First-principles data

With PET-MAD-S 1.6 (machine-learned potential), we obtain for TaWC₂ (R3̄m, No. 166) ([112̄0]–[0001] shear strain: +1.12%) a ΔE vs. the undeformed cell of 0.895 meV atom⁻¹ and a shear stress τ of 2.415 GPa.
With PET-OMat-S (machine-learned potential), we obtain for NaGaSe₂ (I4/mcm, No. 140) a K_0 of 26 GPa.
With r2SCAN, we obtain for In₄SiGe₃O₁₄ (R3̄m, No. 166) (-3% axial strain in the [11̄00] direction) (remark: doubtful) an orientationally averaged effective hole mass (harmonic average) of 1.535 mₑ.
Calculations on HfZrN (Cmmm, No. 65) (+2% axial strain in the [010] direction) with PBEsol (remark: without LO-TO splitting) yield a highest Γ-point phonon frequency of 563 cm^-1.
With PBE, we obtain for Fe₈Co₇Ni (P4/mmm, No. 123) an E_f of -0.04 eV per atom.
Calculations on In5Te3S2 (I4/mmm) (-3% uniaxial strain along [100]) with PBEsol yield a density of states within about 0.2 eV of the Fermi energy of 0.398 states/eV per atom, a ΔE vs. the undeformed cell of 3.024 meV atom⁻¹ and a longitudinal stress in uniaxial tension (+) or compression (−) of -1.253 GPa.
With SevenNet-l3i5 (machine-learned potential), we obtain for Li₆BiAsO₈ (P2, No. 3) a shear modulus (VRH average) of 48.33 GPa, a modulus of elasticity (Hill average) of 121.3 GPa, a Hill-averaged Poisson ratio of 0.255, a polycrystalline longitudinal elastic wave velocity v_l of 5.521 km s⁻¹, a S-wave velocity of the polycrystalline material of 3.165 km s⁻¹ and a θ_D^el of 489.9 K.
Calculations on GaAlN2 (P3m1) (on the lattice of InAlN2) with r2SCANh yield a computed band gap of 2.58 eV.
Calculations on Sr₂ZrTiO₆ (I4/m, No. 87) ((110) plane strained biaxially by -3%) with PBE (remark: doubtful: the result may have an error that comes from the set-up or the analysis) yield an average electron effective mass of 0.75 mₑ.
Calculations on NaCdSb (Pnma) (+2.4% biaxial strain in the (100) plane) with PBEsol yield a ΔE vs. the undeformed cell of 7.159 meV atom⁻¹ and an average in-plane stress (σ_xx + σ_yy)/2 (tensile > 0) of 1.737 GPa.
Calculations on AlCu₂InO₄ (P3̄m1, No. 164) with PBE+D3(BJ) yield a frequency of the lowest Γ-point optical mode (negative values denote imaginary frequencies) of 37.77 cm^-1.
Calculations on Sc₂GaN₃ (P3̄m1, No. 164) with LDA (VWN) yield a computed band gap of 0.69 eV.